Computed values

According to LDA, the (11-20) surface of RuIr3 in R-3m (4.0 Å film) has a work function Φ of 4.59 eV.

According to HSE06+D3, monoclinic SnTeS₄ in C2/m has a calculated band-gap energy of 1.21 eV.

According to MACE-MPA-0 (machine-learned potential), neutral Cu at an interstitial site in orthorhombic Y₂ScN₃ in Cmc2₁ (36-atom cell, from the pure elements) (remark: doubtful) has an energy of formation of 2.38 eV.

According to HSE, monoclinic Au₂Ag₃In₂(001) in C2/m (13.1 Å film) (remark: doubtful) has a density of states within about 0.2 eV of the Fermi energy of 0.335 states/eV per atom.

At the r²SCAN level, a Co-on-Pd substitution (10-fold site) in tetragonal ScPd₇P₂ in I4/mmm (1 in 35) shows a density of states within about 0.4 eV of the Fermi energy of 0.362 states/eV per atom.

At the HSE level, a Bi-on-P substitution (site 3 of 3) in orthorhombic ordered InP₀.₅As₀.₂₅Sb₀.₂₅ in Pmm2 (1 in 8) (remark: doubtful: it includes the strain energy of another functional's geometry) shows a substitution energy E_sub of 0.60 eV.

At the PET-MAD-S 1.6 (machine-learned potential) level, orthorhombic ordered Cd₀.₈Hg₀.₂S₀.₈Se₀.₂(010) in Imm2 (4.2 Å film) shows a surface energy γ of 0.33 J m-2.

At the LDA level, hexagonal Y₂PTe(112̄0) in P6₃/mmc (8.1 Å film) (remark: doubtful: it includes the strain energy of another functional's geometry) shows a surface energy γ of 1.33 J m-2.

At the GGA-PBEsol level, a S-on-Te substitution (site 2 of 5) in triclinic ordered Pb₄SnSe₂.₅Te₂.₅ in P1 (1 in 10) shows a substitution energy E_sub of -0.14 eV.

According to GGA-PBEsol, Zn substituting for Ga (5-fold site) in Sr3Mg3Ga8 in C2/m (1 in 16) has a density of states within about 0.4 eV of the Fermi energy of 0.313 states/eV per atom.

At the HSE level, an Au-on-Nb substitution (site 1 of 2) in beta-BiNbO₄ (1 in 4) shows a substitution energy E_sub of 11.98 eV.

According to SevenNet-l3i5 (machine-learned potential), orthorhombic ThPt₂Si₂ in Fmmm has a K_0 of 154 GPa.